zincblende zinc(II) selenide in F-43m, no. 216, Ni at an interstitial site by HSE06 (remark: a lower state may be missing; a further charge may be stable; this method missed its lab check) => lowest stable charge 0.00 e
Ge(111) with a full layer of Cl, one on each top Ge atom, etch step (*Ge)GeCl3 → *GeCl + GeCl2(g) (GeCl2 leaving; once the site has reacted with 2 HCl), 1.25 nm² cell by r2SCAN+rVV10 (remark: this method missed its lab check on barriers; includes the strain of a crowded layer; its electronic state is in doubt) => activation barrier 0.40 eV, reverse barrier (from the adsorbed products) 0.71 eV, overall barrier (largest rise from any state to a later one, desorption included) 0.40 eV
4H-silicon carbide, Si self-interstitial, 4H polytype, charge 0, Cs symmetry, local vibrational mode: the 3rd highest of 4 found about its light atoms, mostly of atoms other than the defect's Si, in a phonon gap by r2SCAN (remark: further local modes may be missing) => share of the mode's kinetic energy (on a C 1.77 Å from the defect's Si) 0.29, share of the mode's kinetic energy (on a C 2.03 Å from the defect's Si, the higher in share of 2 such) 0.18, share of the mode's kinetic energy (on a C 2.03 Å from the defect's Si, the lower in share of 2 such) 0.09, share of the mode's kinetic energy (on the defect's Si) 0.09, share of the mode's kinetic energy (on a Si 2.33 Å from the defect's Si) 0.05, share of the mode's kinetic energy (on a Si 2.34 Å from the defect's Si) 0.03
am-InGaZnO4, In atom (with a share of the trapped electrons; neighbours O at 2.11, 2.26, 2.26 and 2.30 Å; nearest metal Zn at 2.55 Å; 1.87 Å from the defect) at an O vacancy holding one H (charge -1; as H on metal; the missing O was bonded to 3 In and 1 Zn; nearest metals Zn at 1.6 Å, In at 1.9 Å, In at 2.4 Å, In at 2.4 Å and Ga at 3.5 Å) by r2SCAN (remark: such values missed their lab check, which had only other elements; a learned potential made the glass; metals trap two of the electrons, and in HSE06 such forms are almost never as stable as charge +1) => quadrupole coupling C_Q of ¹¹⁵In -350 MHz, field-gradient asymmetry η 0.22
α-cristobalite SiO2(101) with 4.9 single silanols per nm², Cl atom (bonded to In; accepting an H bond from O; one of 3 alike) of intact adsorbed InCl3, coverage 0.61 per nm² by PBEsol ΔSCF on r2SCAN+rVV10 geometries (remark: not checked against measurements) => core-level Cl 2p3/2 binding-energy shift (relative to Cl bonded to In in gaseous InCl3) -1.05 eV
amorphous gallium-zinc oxide (2:1 Ga:Zn), Ga atom (bonded to 4 O; to 5 O without the defect; 2.31 Å from the defect) at an O vacancy (charge 0; the missing O was bonded to 3 Ga; nearest metals Ga at 1.4 Å, Ga at 1.6 Å, Ga at 2.3 Å, Zn at 3.2 Å and Ga at 3.3 Å) by LAK on r2SCAN geometries (remark: such values missed their lab check; a learned potential made the glass; the sign means little, as η is near 1) => quadrupole coupling C_Q of ⁷¹Ga 14.3 MHz
amorphous Ga-Zn oxide (Ga:Zn = 1:5), Zn atom (bonded to 3 O; 2.77 Å from the defect) at interstitial H (charge +1; as a hydroxyl; nearest metals Zn at 2.4 Å, Zn at 2.4 Å, Zn at 2.6 Å, Zn at 2.8 Å and Zn at 2.8 Å) by LAK on r2SCAN geometries (remark: such values missed their lab check; a learned potential made the glass; includes a lasting rearrangement of the glass) => quadrupole coupling C_Q of ⁶⁷Zn 55.9 MHz
gaseous WO2, name: tungsten dioxide by ωB97M-V without VV10//ωB97X-D3(BJ) (remark: spin-contaminated) => dipole moment 3.70 D
HfCoP in Pnma, r2SCAN structure, axes b < a < c by HSE06 (remark: its Fermi surface is small, so slight doping could change this greatly) => ballistic conductance per area (across the (111) plane) 0.0448 ×10¹⁵ S/m²
Ta in place of Hf at the 180° domain wall on (010) in polar orthorhombic (Pca21) Hf0.5Zr0.5O2, with the tetragonal pattern kept and the polar layers in register, cations ordered in planes that alternate along c, charge +1, defect at (0, 0, 0) of the non-polar parent's cell, one defect per 53 Å² of wall by r2SCAN on r2SCAN+rVV10 geometries (remark: not checked against measurements; uncorrected for its images' field, which can attract the wall) => binding energy to the wall (positive if they attract) 0.198 eV, size of its energy difference between the two domains 0.001 eV
MoBr4/Mo(321) by detailed balance with unit sticking on r2SCAN+rVV10//rev-vdW-DF2 (remark: the same calculation in rev-vdW-DF2 missed its lab check on binding energies) => log10 of the desorption rate constant in s⁻¹ (200 °C) -54.6, log10 of the desorption rate constant in s⁻¹ (300 °C) -42.0, log10 of the desorption rate constant in s⁻¹ (400 °C) -33.1
RhCl(CO)2(ads) on (Al,Rh)-terminated RhAl(110) with H preadsorbed at 11.9 nm⁻², 1.01 nm² cell by rev-vdW-DF2 => net Bader charge on the adsorbate -0.97 e, work function change on adsorption 0.39 eV, highest harmonic wavenumber of the adsorbate 2016 cm-1
argutite (germania), Cl-for-O substitution, charge +1, no free-carrier scattering, 1e20 defects/cm³, averaged over directions by r2SCAN + T-matrix and Boltzmann transport (remark: this method missed its lab check on dopants that give free carriers; rough, as an atom is too loosely held to be harmonic) => lattice thermal conductivity at 300 K (with only the defect's mass change) 51.8 W/(m K)
rutile TiO2 with 2 Sc for Ti and 1 O vacancy in 8 formula units, lowest arrangement found, (101) film clamped to the lattice of MoO2, space group P1 by PBEsol (remark: not checked against measurements) => lowest zone-center optical phonon (23-atom cell, no LO-TO splitting) 97 cm-1, highest zone-center optical phonon (23-atom cell, no LO-TO splitting) 805 cm-1
the gas-phase reaction SiCl3(hmds) → SiCl3 + hmds, hmds: bis(trimethylsilyl)amido by ωB97M(2)//PBE0-D3(BJ) (remark: not checked against measurements) => bond dissociation enthalpy at 298 K 480.4 kJ/mol
a-In–Ga–Zn–O with cation ratio In:Ga:Zn = 4:2:3, Ga atom (bonded to 5 O; 2.90 Å from the defect) at interstitial H (charge +1; as a hydroxyl; nearest metals Zn at 2.3 Å, Zn at 2.4 Å, In at 2.7 Å, In at 2.8 Å and Ga at 2.9 Å) by r2SCAN (remark: not checked against measurements; a learned potential made the glass; the structure isn't a minimum in HSE06; includes a lasting rearrangement of the glass; without the cell's charged background, about 0.2 eV higher per unit of positive charge; with the core hole its sign may differ) => initial-state Ga 1s binding-energy shift (relative to its element's mean in the defect-free film) 0.44 eV, initial-state Ga 1s binding-energy shift (relative to the same atom without the defect) 0.17 eV
gas-phase DI channel e⁻ + TiH2Cl → 2e⁻ + TiHCl⁺ + H by PBE0-D3(BJ)//ωB97X-D3(BJ) (remark: not checked against measurements) => thermochemical threshold energy at 0 K 10.19 eV
Zr(NMe2)4 adsorbed on hydroxylated monoclinic HfO2(-111), with 2.3 terminal OH and 2.3 bridging OH per nm², coverage 0.76 per nm², intact by r2SCAN+rVV10 (remark: at best metastable, as a reacted form is lower in r2SCAN+rVV10) => net Bader charge on the adsorbate 0.11 e, vacuum level shift on adsorption -0.70 eV
polar orthorhombic (Pca21) Hf0.5Zr0.5O2 with Y on 6.25% of the cation sites and Ta on 6.25% of the cation sites, (001) film at -2% biaxial strain, one quasi-random Hf14Zr14Y2Ta2O64 cell, single domain, axis 1 the long one and 3 along the polarization as counted from fluorite by r2SCAN (remark: not checked against measurements) => piezoelectric constant e33 -0.72 C/m², piezoelectric constant e31 -1.03 C/m², piezoelectric constant e32 -1.61 C/m², piezoelectric constant e15 -0.06 C/m², piezoelectric constant e24 0.85 C/m²
am-Ga2O3, Ga atom (bonded to 5 O; 3.50 Å from the defect) at an O vacancy holding two H (charge +2; as one H on metal and a hydroxyl; the missing O was bonded to 3 Ga; nearest metals Ga at 1.8 Å, Ga at 1.9 Å, Ga at 2.2 Å, Ga at 2.8 Å and Ga at 2.9 Å) by HSE06 on r2SCAN geometries (remark: such values missed their lab check; a learned potential made the glass) => quadrupole coupling C_Q of ⁷¹Ga 16.9 MHz
(Zn, Si)-codoped w-AlN with Zn on 8.33% and Si on 8.33% of cation sites, stress-free, one quasi-random Al40Zn4Si4N48 cell, lowest unconstrained path found for polarization reversal in 48 formula units by HSE06 on r2SCAN+rVV10 geometries => calculated band gap (at the transition state) 4.4 eV
amorphous In-Ga-Zn oxide (In:Ga:Zn = 3:1:1), nearest metal to an H on metal at interstitial H (charge -1) by LAK ΔSCF on r2SCAN geometries (remark: not checked against measurements; a learned potential made the glass; without the cell's charged background, about 0.2 eV higher per unit of positive charge; most sites include a lasting rearrangement of the glass; most sites probably have a lower form) => core-level In 3d binding-energy shift (relative to its element's mean in the defect-free film, mean over 10 sites where that is In) -0.16 eV, core-level In 3d binding-energy shift (relative to its element's mean in the defect-free film, lowest of 10 sites where that is In) -0.50 eV, core-level In 3d binding-energy shift (relative to its element's mean in the defect-free film, highest of 10 sites where that is In) 0.13 eV, core-level In 3d binding-energy shift (relative to its element's mean in the defect-free film, mean over the 3 sites where it's bonded to 4 O and 1 H) -0.01 eV, core-level In 3d binding-energy shift (relative to its element's mean in the defect-free film, mean over the 7 sites where it's bonded to 5 O and 1 H) -0.22 eV
c-indium(III) oxide, O self-interstitial next to a Sn-for-In substitution, charge -1, on the In site with 6 O at 2.13 to 2.23 Å, atom: Sn with 7 O at 2.06 to 2.30 Å, part of the defect by PBEsol ΔSCF on r2SCAN geometries (remark: such values missed their lab check, which had only other elements) => core-level Sn 3d binding-energy shift (relative to Sn on In's site at charge +1) -0.87 eV
gaseous RuF2(OH)⁻, quintet, anion of: difluoro(hydroxo)ruthenium by B2GP-PLYP-D3(BJ)//ωB97X-D3(BJ) (remark: the singlet is spin-contaminated, so the true gap may differ much; a ground state's spin is unsure) => electronic energy of the singlet relative to the quintet 0.72 eV